Computed values

A surface Hf atom (bonded to 6 O and H; 1.2 Å below the adsorbate-free surface's top heavy atom) beside intact adsorbed SiH4 on clean monoclinic HfO2(001) slab (coverage 0.95 × 10¹⁴ cm⁻²) was studied in r²SCAN ΔSCF on r²SCAN+rVV10 geometries (remark: its lab check passed, but had no case like this; the surface is metastable, as it has a lower form; at best metastable, as a reacted form is lower; a bond of the surface opens; less sure for a transition metal in a compound), where its ΔE_B(Hf 4f7/2) relative to the substrate line equals 0.08 eV, its Hf 4f7/2 core-level shift excluding final-state screening, relative to the same line of the substrate equals -0.04 eV and its final-state contribution to the Hf 4f7/2 core-level shift relative to the substrate peak equals 0.12 eV.